Calculations on the reaction intermediate of Si-N bond cleavage by NH<sub>3</sub> in water for Si(OH)<sub>3</sub>-NH<sub>2</sub>, a molecular cluster model of silicon nitride (3 further explicit waters, etchant at 1 mol/L, associative path; at this point: adduct) with B3LYP-D4/C-PCM yield a Si–N distance to the leaving group of 1.961 Å. Calculations on monoclinic HfO<sub>2</sub>:S (P21/c, S on 1.56% of anion sites) (no applied stress or strain, modeled with a Hf<sub>32</sub>O<sub>63</sub>S cell) with DFT (PBEsol) (remark: not checked against measurements) yield a shortest lattice parameter of the pseudocubic cell of 5.102 Å, a second-longest pseudocubic lattice parameter of 5.211 Å and a longest edge of the pseudocubic cell of 5.243 Å. With LAK on r²SCAN geometries, we obtain for an O atom (bonded to 3 In at 2.06 to 2.14 Å) in a-InGaO (In:Ga = 3:1) (non-defective cell, melt-quench realization 7) (remark: such values missed their lab check; a learned potential made the glass) a ¹⁷O QCC (C_Q) of 4.14 MHz. With RPBE, we obtain for TiO<sub>2</sub> [I4<sub>1</sub>/amd, no. 141] (anatase structure, shear on the (011) plane along [100], all other stress components relaxed) a true shear stress at a shear strain of 1.4% of 0.81 GPa, a true shear stress at a shear strain of 3.5% of 2.02 GPa, a true shear stress at a shear strain of 7% of 4.03 GPa, a true shear stress at a shear strain of 10.5% of 6.03 GPa, a true shear stress at a shear strain of 14% of 7.88 GPa and a true shear stress at a shear strain of 15.8% of 8.72 GPa. Calculations on a surface Zn atom (bonded to 3 S, and to Cl of the adsorbate; 2.2 Å below the adsorbate-free surface's top heavy atom) beside reacted SiCl4 (split into Cl3Si (on S and Zn) and Cl (on Zn)) on bare zinc-blende ZnS(110) (0.82 nm⁻² coverage) with r²SCAN ΔSCF on r²SCAN+rVV10 geometries (remark: its lab check passed, but had no case like this; other products may be lower) yield a XPS chemical shift of Zn 2p3/2 from the substrate component of 0.28 eV, an initial-state component of the Zn 2p3/2 binding energy shift with respect to the substrate line of 0.13 eV and a core-hole screening contribution to the Zn 2p3/2 BE shift relative to the substrate signal of 0.15 eV. With DD-PBE0 on HSE06 geometries, we obtain for the Ca<sub>Zr</sub>–V<sub>O</sub> pair in monoclinic ZrO<sub>2</sub> (charge +1, spin 1/2, on the O site with 3 Zr at a mean 2.09 Å, about C1 symmetry, nucleus: Ca with 6 O at 2.21 to 2.33 Å, part of the defect, 2.27 Å from the atom with the most spin) (remark: this charge is never the stable one) a ⁴³Ca quadrupolar coupling constant C<sub>Q</sub> of -5.88 MHz and a Voronoi spin population of the atom of 0.000 electrons. With rev-vdW-DF2, we obtain for the reaction CH* → C* + H* on Si-terminated tetragonal WSi2(112) precovered with 12.1 O per nm² (A = 1.24 nm²) (remark: this method missed its lab check on clean surfaces' barriers; the surface itself rearranges; the layer rearranges into a higher form than its reference, and a lower one may exist; may include a further rebuilding of the surface) an E<sub>a</sub> from the adsorbed reactant of 0.90 eV, an E<sub>a</sub> of the reverse step, with the products adsorbed apart as the reference of 0.21 eV and a change in apparent activation energy relative to the clean surface, both measured from the gas phase of -0.12 eV. With HSE06//r²SCAN+rVV10, we obtain for the removal of one surface atom as CCl4(g) on initially bare 4H-SiC(11-20), after adsorbing 11.2 HCl per nm² (1.07 nm² cell) (remark: not checked against measurements; a rebuilt layer, which a real surface needn't reach; an upper bound) a removal energy at the easiest site found, with any ligands taken from the surface of 8.16 eV. With r²SCAN+rVV10, we obtain for the band of the bend of SiH bonded to Ge and two Si (2 modes per cell) at the reacting site after the step GeH4(g) → GeH3* + H* (at the two atoms of one dimer (bare Si and bare Ge)) on otherwise H-covered Si(001)-2×1 (2.4 nm² cell) (remark: not checked against measurements; the product may have lower forms) a surface-normal component of the infrared intensity per cell of 0.6 km/mol. Calculations on In on Si's site with added H near the interface of SiO2 on Si0.75Ge0.25(001) strained to Si (distance from interface 1 into the Si<sub>0.75</sub>Ge<sub>0.25</sub>: 3.5 Å) with r2SCAN meta-GGA (remark: one site in one model; shallow levels aren't counted) yield an equilibrium defect charge state across the full band gap of Si<sub>0.75</sub>Ge<sub>0.25</sub> of 0.00 e. With transition-state theory on RPBE//r²SCAN+rVV10, we obtain for the reaction C(CH3)3* → H* + CH2C(CH3)2(g) (β-hydride elimination; the group's β H atom goes to a surface P atom that is bonded to its site) at the two atoms of one dimer (In-C(CH3)3 and bare P) on otherwise bare InP(001)-(2×4) with surface heterodimers (surface supercell of 2.77 nm²) (remark: not checked against measurements) a lg(k/s⁻¹) at 400 °C of 5.0, a lg(k/s⁻¹) at 550 °C of 6.4 and a lg(k/s⁻¹) at 700 °C of 7.5. Calculations on the C<sub>O</sub>–Y<sub>Hf</sub> pair in m-HfO<sub>2</sub> (charge +2, at a 3-fold site of O, C1 symmetry, local vibrational mode: the highest of 2, mainly a stretch of O-C) with PBEsol at r²SCAN's lattice (remark: its lab check passed, but had no case like this) yield a ν<sub>harm</sub> of 1077 cm^-1. With HSE06 ΔSCF on r²SCAN+rVV10 geometries, we obtain for a Zn atom (in C6H18SbSi2Zn; bonded to Sb, and to O of the surface) of the adsorbed product of the step O-ZnCl* + Sb(SiMe3)3 → O-Zn(Sb(SiMe3)2)* + SiMe3Cl (earlier: ZnCl2 binds at O-H and loses Cl as HCl) on α-cristobalite SiO<sub>2</sub> (101) with silanol number α<sub>OH</sub> = 4.9 nm⁻² (single silanols) (0.61 nm⁻² coverage) (remark: not checked against measurements; the product may have lower forms; less sure, as electrons probably drifted into a level that the hole pulls down) a Zn 2p3/2 BE shift from Zn with 2 bonded Cl neighbors in ZnCl<sub>2</sub> vapor of -2.88 eV. Calculations on the S<sub>C</sub>–C<sub>i</sub> pair in diamond (C) (charge +1, spin 1/2, about C1 symmetry, nucleus: C with 4 C at 1.51 to 1.56 Å, 2.26 Å from the atom with the most spin) with r²SCAN on HSE06 geometries (remark: in a test radical the isotropic part was over 25% off the all-electron value) yield an isotropic HFCC for ¹³C of 41.2 MHz and a dipolar ¹³C hyperfine coupling constant T (A∥ = a<sub>iso</sub> + 2T) of 3.74 MHz. With r2SCAN meta-GGA, we obtain for the recoil ejection of OH from the surface of Si<sub>0.5</sub>Ge<sub>0.5</sub>(100) (2×1), H-capped on every dimer atom, with 13.1 nm⁻² of extra O added (center-of-mass impulse on OH along the outward normal, with its O atom 0.26 Å below the highest atom and 1 O-Si bond to the substrate, cell area 1.22 nm², T = 0 K) a pre-kick O-Si surface-attachment bond length of 1.62 Å, an intra-group O-H bond length in the unkicked structure of 0.96 Å, a pre-recoil total Bader charge of the fragment of -0.80 e and a Bader partial charge on the recoil oxygen atom before it is kicked of -1.46 e. With r2SCAN meta-GGA, we obtain for Br on O's site in bixbyite In2O3 [Ia-3] (net spin 0 μB at charge +3 and 1 μB at charge +2) (remark: one charge would lose its carrier to a band; the carrier changes its orbital on the way; from an extrapolated curve; such barriers missed their lab check, and real ones can be far lower) a classical barrier for electron capture at charge state +3 (configuration-coordinate diagram) of 0.05 eV and an E<sub>b</sub> (Marcus), electron capture, q = +3 of 0.01 eV.